Simulation summary

* Ag4RbCl7 (space group Immm, no. 71): r2SCAN+rVV10 Drude plasma frequency 2.65 eV, √⟨v_F²⟩ 4.19 ×10⁵ m/s, resistivity–mean free path product (ρλ) 29.9 ×10⁻¹⁶ Ω m², smallest principal plasma frequency 0.22 eV, largest principal plasma frequency 3.27 eV, resistivity × MFP along the best axis 19.9 ×10⁻¹⁶ Ω m²
* MnK2Cl4 (space group P21/c, no. 14): r2SCAN+U+rVV10 spontaneous magnetization 0.29 T
* AuMo6Se6 (space group C2/m): r2SCAN+rVV10 average imaginary part of the interband relative permittivity (800–2500 nm) 4.6
* ZrSc6Se8 (space group Fm-3m, no. 225): r2SCAN minimum Sc–Se interatomic distance 2.71 Å, minimum Zr–Se interatomic distance 2.77 Å